Computed values

* AlCl3(ads) on clean Ru(0001), coverage 0.99 per nm², intact: r2SCAN+rVV10 (remark: at best metastable, as a reacted form is lower in r2SCAN+rVV10) d_min(Al_ads-Ru_surf) 2.49 Å, d_min(Cl_ads-Ru_surf) 2.46 Å, maximum adsorption-induced Al–Cl bond length change 0.212 Å